According to r2SCAN+rVV10, orthorhombic Ba$_{11}$Sb$_{10}$ (space group Immm, orthorhombic) has a formation energy of -1.26 eV/atom.
At the r²SCAN level, ScMgPdIn (space group F-43m) shows an average Bader volume of Sc of 12.4 Å3, an average Bader volume of Mg of 6.6 Å3, an average Bader volume of Pd of 27.3 Å3 and an average Bader volume of In of 27.7 Å3.